Calculated properties

Hf8AgAu7In8 (No. 115), far pair
functional: r²SCAN+SOC
remark: doubtful: it includes the strain energy of another functional's geometry
E(pair) − E(isolated defects): -0.003 eV

Zn8BS9 (No. 8), close pair
functional: DFT (LDA)
remark: doubtful: it includes the strain energy of another functional's geometry
E(pair) − E(isolated defects): -0.709 eV